Calculated properties

Within MS-B86bl, CsTlSe in P4/nmm (remark: doubtful) is found to have a me* of 0.46 m0.
SnMgF6 in P312 was studied in LDA, where its me* equals 0.57 m0.
Within rVV10, Pb3SrO4 in I4mm is found to have a me* of 0.46 m0.
Within r²SCAN+D3(BJ)-ATM, NbLu2LiO6 in R3 (remark: doubtful) is found to have a me* of 3.14 m0.
BaO3 in Aea2 was studied in HLE16 (remark: doubtful), where its me* equals 2.66 m0.
BeHg2SSe2 in P3m1 was studied in HSE06, where its me* equals 0.07 m0.
Within r²SCAN+D3(BJ), Hf2Cl4I3Br in P1 (remark: doubtful) is found to have a me* of 1.99 m0.
ZnCd5Se3Te3 in P3m1 was studied in TASK, where its me* equals 0.15 m0.